Calculated properties

Calculations on a free-standing (110) film of 10 cation layers cut from rock salt (Fm-3m) MgO (2×2 cell, with 3 H2O taken up on each face per 50 Å² cell) with r2SCAN+rVV10 (remark: not checked against measurements; sensitive to the arrangement of H) yield a mean bond distance of OH bridging 4 cations on the side with the higher vacuum level of 2.09 Å and an average Bader charge of OH bonded to 4 cations on the surface with the higher vacuum level of -0.87 e.